| formula | symmetry | case | functional | electron effective mass m* [m₀] |
|---|---|---|---|---|
| O6Pb2SnZr | Amm2 | biaxial ε∥ = -1%, (001) plane | PBEsol | 0.33 |
| GeO4Sn2Zn | Imm2 | pressurized to 3 GPa | LDA | 0.33 |
| Al6AsP5 | C222 | - | WC | 0.31 |
| ordered InGa0.5Al0.5O3 | Cm | - | LDA | 0.21 |